Simulation summary

r2SCAN run on γ-yttrium pyrosilicate finished: distance to the next valence band = 0.00 eV
r2SCAN run on K2SbClF6 [P1] finished: distance to the next valence band = 0.12 eV
r²SCAN+rVV10 run on C11H18N8O3 [Pmn21] finished: distance to the next valence band = 0.00 eV
r2SCAN run on TlSc(SeO4)2 [C2/m] finished: distance to the next valence band = 0.31 eV
r²SCAN+rVV10 run on Rb4KTl3Br8 [R-3m] finished: distance to the next valence band = 0.00 eV
r2SCAN run on SrC2O4·H2O [P-1] finished: distance to the next valence band = 0.00 eV
r²SCAN+rVV10 run on Ca3GaAs3 [P63/m] finished: distance to the next valence band = 0.09 eV
r²SCAN+rVV10 run on C17H16INO2 [P21] finished: distance to the next valence band = 0.02 eV
r2SCAN run on Cu2ZrTeSe2 [C2/m] finished: distance to the next valence band = 0.44 eV
r2SCAN run on LiSc(BH4)4 [Ccc2] finished: distance to the next valence band = 0.03 eV
r²SCAN+rVV10 run on C5H6AgClN4O6 [P-1] finished: distance to the next valence band = 0.54 eV
r²SCAN+rVV10 run on silver(I) telluride (Ag2Te) [P-3m1] finished: distance to the next valence band = 0.00 eV